YMg2In intermetallic (P4/mmm, no. 123) was studied in r2SCAN, where its EFG tensor eigenvalue V_zz for In equals 10.7 ×10²¹ V/m², its asymmetry parameter of the electric field gradient at In equals 0.00, its modulus of the indium nuclear quadrupole coupling e²Qq/h equals 199 MHz and its highest pure quadrupole resonance frequency of indium equals 33.2 MHz.
Within r2SCAN+rVV10, BeSb2F12 (P1, no. 1) is found to have an EFG tensor eigenvalue V_zz for Be of -0.079 ×10²¹ V/m², an asymmetry parameter of the electric field gradient at Be of 0.44, a modulus of the beryllium nuclear quadrupole coupling e²Qq/h of 0.101 MHz and a highest pure quadrupole resonance frequency of beryllium of 0.052 MHz.
Within r2SCAN, GdVO2(SeO3)2 (P21/m) is found to have an EFG tensor eigenvalue V_zz for V of -7.51 ×10²¹ V/m², an asymmetry parameter of the electric field gradient at V of 0.27, a modulus of the vanadium nuclear quadrupole coupling e²Qq/h of 9.44 MHz and a highest pure quadrupole resonance frequency of vanadium of 2.01 MHz.
Within r2SCAN, Ba3YAl8 intermetallic (R3m, no. 160) is found to have an EFG tensor eigenvalue V_zz for Y of 0.28 ×10²¹ V/m² and an asymmetry parameter of the electric field gradient at Y of 0.00.
Within r2SCAN+rVV10, CsTlGeTe5 (I4/mcm, no. 140) is found to have an EFG tensor eigenvalue V_zz for Ge of -1.35 ×10²¹ V/m², an asymmetry parameter of the electric field gradient at Ge of 0.00, a modulus of the germanium nuclear quadrupole coupling e²Qq/h of 6.38 MHz and a highest pure quadrupole resonance frequency of germanium of 1.06 MHz.
Within r2SCAN, CuMnSeS (R3m) is found to have an EFG tensor eigenvalue V_zz for Cu of -2.56 ×10²¹ V/m², an asymmetry parameter of the electric field gradient at Cu of 0.21, a modulus of the copper nuclear quadrupole coupling e²Qq/h of 13.6 MHz, a highest pure quadrupole resonance frequency of copper of 6.86 MHz, an EFG tensor eigenvalue V_zz for Mn of 1.56 ×10²¹ V/m² and an asymmetry parameter of the electric field gradient at Mn of 0.18.
NbPCl10 (P-1) was studied in r2SCAN+rVV10, where its EFG tensor eigenvalue V_zz for P equals 0.32 ×10²¹ V/m² and its asymmetry parameter of the electric field gradient at P equals 0.59.
Fe2Co5 (C2/m) was studied in r2SCAN, where its EFG tensor eigenvalue V_zz for Fe equals 0.72 ×10²¹ V/m² and its asymmetry parameter of the electric field gradient at Fe equals 0.66.
Within r2SCAN+U, rubidium potassium uranium fluoride (RbKUF6) (P-31c, no. 163) is found to have an EFG tensor eigenvalue V_zz for Rb of 3.31 ×10²¹ V/m², an asymmetry parameter of the electric field gradient at Rb of 0.09, a modulus of the rubidium nuclear quadrupole coupling e²Qq/h of 10.7 MHz, a highest pure quadrupole resonance frequency of rubidium of 5.36 MHz, an EFG tensor eigenvalue V_zz for K of 1.69 ×10²¹ V/m² and an asymmetry parameter of the electric field gradient at K of 0.17.
Within r2SCAN, YZnGa2Al intermetallic (I-4m2, no. 119) is found to have an EFG tensor eigenvalue V_zz for Y of 3.12 ×10²¹ V/m², an asymmetry parameter of the electric field gradient at Y of 0.00, an EFG tensor eigenvalue V_zz for Zn of -2.06 ×10²¹ V/m², an asymmetry parameter of the electric field gradient at Zn of 0.00, a modulus of the zinc nuclear quadrupole coupling e²Qq/h of 6.07 MHz and a highest pure quadrupole resonance frequency of zinc of 1.82 MHz.
Within r2SCAN, Zn2GaSbO6 (R3, no. 146) is found to have an EFG tensor eigenvalue V_zz for Ga of 0.78 ×10²¹ V/m², an asymmetry parameter of the electric field gradient at Ga of 0.00, a modulus of the gallium nuclear quadrupole coupling e²Qq/h of 3.24 MHz, a highest pure quadrupole resonance frequency of gallium of 1.62 MHz, an EFG tensor eigenvalue V_zz for Sb of 0.49 ×10²¹ V/m² and an asymmetry parameter of the electric field gradient at Sb of 0.00.
barium palladium silicide (BaPd2Si2) (C2/m, no. 12) was studied in r2SCAN, where its EFG tensor eigenvalue V_zz for Ba equals -12.8 ×10²¹ V/m², its asymmetry parameter of the electric field gradient at Ba equals 0.90, its modulus of the barium nuclear quadrupole coupling e²Qq/h equals 72.8 MHz, its highest pure quadrupole resonance frequency of barium equals 41.0 MHz, its EFG tensor eigenvalue V_zz for Pd equals 8.65 ×10²¹ V/m² and its asymmetry parameter of the electric field gradient at Pd equals 0.53.